First-principles data

DFT-HSE06 gives N on O's site with added H near the interface of amorphous Al2O3 on amorphous InGaZnO4 (6.6 Å into the amorphous InGaZnO4 from interface 2) (remark: one site in one model; the passivant doesn't stay bonded at the defect; this method missed its lab check) an isotropic N-14 hyperfine coupling of the atom with the most spin (charge state +3) of 30.5 MHz. DFT-HSE06 predicts that interstitial O near the interface of SiO2 on Si3N4 (1.4 Å into the amorphous Si3N4 from interface 2, bonded to 2 Si at charge +2, bonded to 2 Si at charge -2) (remark: one site in one model; its depth differs with its charge; this method missed its lab check) has an isotropic N-14 hyperfine coupling of the atom with the most spin (charge state +1) of 21.2 MHz. DFT-HSE06 predicts that an N dangling bond (backed by two Ga and one Al) with added F near the interface of Al2O3 on Al0.25Ga0.75N(0001) (1.3 Å into the Al0.25Ga0.75N from interface 2, the N face, (000-1), of Al0.25Ga0.75N against Al2O3) (remark: one site in one model; the passivant doesn't stay bonded at the defect; the defect moves or rebonds away from this site; this method missed its lab check) has an isotropic N-14 hyperfine coupling of the atom with the most spin (charge state -1) of 31.2 MHz. DFT-HSE06 predicts that substitutional Ga on the Si site near the interface of Si₃N₄ on the polar faces of Al₀.₂₅Ga₀.₇₅N (d = 1.9 Å into a-Si₃N₄ from the metal-polar (0001) Al₀.₂₅Ga₀.₇₅N interface (#1), 4 N nearest neighbours) (remark: one site in one model; the defect moves or rebonds away from this site; this method missed its lab check) has an isotropic N-14 hyperfine coupling of the atom with the most spin (charge state 0) of 35.0 MHz.